At the optB88-vdW level, CaZn2O3 (Immm) shows an E_form of -2.10 eV per atom.
According to GGA-PBEsol, Ruddlesden-Popper K3Zn2F7 has an E_form of -2.60 eV per atom.
According to GGA-PBEsol, Hf2GaN (P63/mmc) has an E_form of -1.23 eV per atom.
At the BEEF-vdW level, TiNb2TaC4 (P2/m) shows an E_form of -0.71 eV per atom.
According to r²SCAN, Pb4S2SeTe (R3m) (R3m ordered phase, 10% dissimilar pairs) has an E_form of -0.62 eV per atom.
At the rVV10 level, C18H10Cl2O2Se2 (P-1) shows an E_form of -0.16 eV per atom.
According to GGA-PBEsol, Pb5SnZnS7 (R3m) has an E_form of -0.50 eV per atom.
At the r²SCAN level, SnGa4Te7 (Pc) shows an E_form of -0.38 eV per atom.
At the SCAN level, CdBe4S3Te2 (Imm2) (remark: doubtful: it includes the strain energy of another functional's geometry) shows an E_form of -0.74 eV per atom.
At the HSE06 level, Lu4SiSe3 (I4/mmm) (remark: doubtful: it includes the strain energy of another functional's geometry) shows an E_form of -1.62 eV per atom.
According to HSE06, Mn2GaS4 (Fd-3m) (remark: not the ground state) has an E_form of -0.87 eV per atom.
At the LDA level, RbCuCrTe2 (I-4m2) (remark: doubtful: it includes the strain energy of another functional's geometry) shows an E_form of -0.22 eV per atom.
At the TM level, VMo5Sn2 (P-4m2) shows an E_form of -0.12 eV per atom.
According to GGA-PBEsol, Y2ScInN4 (Cmmm) has an E_form of -1.37 eV per atom.
At the GGA-PBEsol level, ZrTiSi2 (Pmm2) shows an E_form of -0.60 eV per atom.
According to GGA-PBEsol, Hf2Ag5 (I4/mmm) has an E_form of -0.04 eV per atom.
At the PET-MAD-S 1.6 (machine-learned potential) level, SrCaCu2As2 (P-3m1) shows an E_form of -0.96 eV per atom.
According to WC, VFe6Ir (P4/mmm) (remark: doubtful: it includes the strain energy of another functional's geometry) has an E_form of -0.06 eV per atom.
According to HSE06, TaCoNi2 (P4/mmm) has an E_form of -0.10 eV per atom.
At the PET-OMat-S (machine-learned potential) level, B6NSb5 (Pmm2) shows an E_form of 0.50 eV per atom.
At the r2SCAN+rVV10 level, CrMoS4Cl (P4/nmm) shows an E_form of -0.62 eV per atom.
At the HSE06 level, Sc2CrCo3 (R-3m) shows an E_form of 0.23 eV per atom.
According to RPA@r2SCAN, Pd2SiS6 (C2/m) has an E_form of -0.47 eV per atom.
At the MACE-MPA-0 (machine-learned potential) level, AuPd2SnBi (P3m1) shows an E_form of -0.05 eV per atom.
According to GGA-PBEsol, Ba2IrAu (R3m) has an E_form of -0.27 eV per atom.
At the r²SCAN level, Co2Cu5 (R-3m) shows an E_form of 0.03 eV per atom.
According to MACE-MPA-0 (machine-learned potential), Ca3SiO (Pm-3m) has an E_form of -1.53 eV per atom.
At the rev-vdW-DF2 level, MgAu2SiSe4 (I-42m) shows an E_form of -0.33 eV per atom.
According to r²SCAN, MnInAsSe (R3m) (remark: not the ground state) has an E_form of -0.61 eV per atom.
According to optB88-vdW, Hf2Zn3Si (Fmmm) (remark: doubtful: it includes the strain energy of another functional's geometry) has an E_form of -0.34 eV per atom.
According to LDA, NaCu2VTe4 (P-42m) (remark: doubtful: it includes the strain energy of another functional's geometry) has an E_form of -0.23 eV per atom.
According to MS2, Cu2AlGaSSe3 (P1) (remark: doubtful: it includes the strain energy of another functional's geometry) has an E_form of -0.58 eV per atom.